DFT results

Crystal & Space group & Functional & Result \\
\hline
Sr-Rh-Al compound SrRh$_{2}$Al$_{10}$ & Cmcm & r2SCAN & NN Rh–Al separation 2.59 Å; d$_{NN}$(Al–Al) 2.66 Å; NN Sr–Al separation 3.21 Å \\
rubidium calcium protactinium oxide Rb$_{3}$Ca$_{2}$PaO$_{6}$ & C2/m & r2SCAN & NN Pa–O separation 2.21 Å; NN Ca–O separation 2.41 Å; NN Rb–O separation 2.87 Å \\
Pd-Cu-Zn compound Pd$_{6}$CuZn$_{2}$ & Fmmm & r2SCAN & NN Pd–Zn separation 2.56 Å; NN Pd–Cu separation 2.59 Å \\
Hf-Fe-In compound Hf$_{3}$Fe$_{2}$In & P4/mmm & r2SCAN & NN Hf–Fe separation 2.69 Å; NN Hf–In separation 3.09 Å \\
ScMgPd & Cmcm & r2SCAN & NN Mg–Pd separation 2.79 Å; NN Sc–Pd separation 2.81 Å \\
rubidium beryllium fluoride RbBe$_{2}$F$_{5}$ & C2 & r2SCAN & NN Be–F separation 1.49 Å; NN Rb–F separation 2.81 Å \\
manganese gold fluoride MnAu$_{2}$F$_{8}$ & P2$_{1}$/c & r2SCAN+U & NN Au–F separation 1.91 Å; NN Mn–F separation 2.08 Å \\
Rb2PdI2Br4 & I4/mmm & r2SCAN+rVV10 & NN Pd–Br separation 2.46 Å; d$_{NN}$(I–I) 2.88 Å; NN Rb–Br separation 3.69 Å \\
La$_{6}$N$_{3}$S$_{4}$Br & Pnma & r2SCAN & NN La–N separation 2.20 Å; NN La–S separation 2.84 Å; NN La–Br separation 3.18 Å \\
Sr$_{3}$GeS$_{4}$ & Pmn2$_{1}$ & r2SCAN+rVV10 & NN Ge–S separation 2.39 Å; NN Sr–S separation 2.97 Å \\
potassium protactinium neptunium selenide K$_{2}$PaNpSe$_{4}$ & P2/m & r2SCAN+rVV10 & NN Pa–Se separation 2.91 Å; NN Np–Se separation 2.95 Å; NN K–Se separation 3.26 Å \\
C$_{16}$H$_{28}$N$_{6}$O$_{16}$U$_{2}$ & P$\bar{1}$ & r2SCAN+rVV10 & NN N–H separation 1.02 Å; NN H–C separation 1.09 Å; NN N–O separation 1.21 Å; NN C–O separation 1.25 Å; d$_{NN}$(O–O) 1.43 Å; NN U–O separation 1.79 Å \\
calcium manganese germanide CaMn$_{4}$Ge$_{6}$ & I$\bar{4}$2m & r2SCAN & NN Mn–Ge separation 2.38 Å; NN Ca–Mn separation 3.25 Å \\
Ti-Pt-Zn compound Ti$_{5}$Pt$_{6}$Zn & Immm & r2SCAN & NN Pt–Zn separation 2.73 Å; NN Ti–Pt separation 2.74 Å \\
rhenium germanide Re$_{4}$Ge$_{7}$ & P$\bar{4}$c2 & r2SCAN & NN Re–Ge separation 2.47 Å \\
MnAu4Al2 & I4/mmm & r2SCAN & NN Au–Al separation 2.70 Å; NN Mn–Au separation 2.70 Å \\